Simulation summary

Compound  Case  Theory  Shortest Al-Ir contact [Å]  Aluminum solute charge by Bader partitioning [e]  Grain boundary expansion relative to the clean boundary, measured along the boundary normal [Å]
Al-doped Σ3 (111)[1-10] coherent twin grain boundary of fcc Ir  on Ir sites, solute coverage 1.3 atoms/nm²  r2SCAN meta-GGA  2.71  2.31  -0.01